hexagonal ZnO (P63mc), copper on the zinc site at the (10-10) inversion domain boundary (IDB*), charge -1 / r2SCAN (remark: the charge may not stay on the guest) / magnetic moment of Cu (far from the fault): 0.29 μB
hexagonal AlTi2N (P63/mmc), interstitial Cu diffusion / r2SCAN / magnetic moment of Cu (at the transition state): 0.0 μB / relaxation volume (at the transition state): 9.9 Å³ / shortest Cu-Al distance (at the transition state): 2.17 Å / shortest Cu-Ti distance (at the transition state): 2.50 Å
tetragonal Al3Ti (I4/mmm), vacancy-assisted Cu migration, on Al's site, paired with a vacancy of Al / r2SCAN / magnetic moment of Cu (at the transition state): 0.0 μB / relaxation volume (at the transition state): -1.9 Å³ / shortest Cu-Al distance (at the transition state): 2.39 Å / shortest Cu-Ti distance (at the transition state): 2.58 Å
hexagonal Ti (P63/mmc), vacancy-assisted Cu migration, on Ti's site, paired with a vacancy of Ti / r2SCAN / magnetic moment of Cu (at the transition state): 0.0 μB / relaxation volume (at the transition state): -10.5 Å³ / shortest Cu-Ti distance (at the transition state): 2.47 Å
Zr (P63/mmc), Cu migration by the vacancy mechanism, on Zr's site, paired with a vacancy of Zr / r2SCAN / magnetic moment of Cu (at the transition state): 0.0 μB / relaxation volume (at the transition state): -18.3 Å³ / shortest Cu-Zr distance (at the transition state): 2.65 Å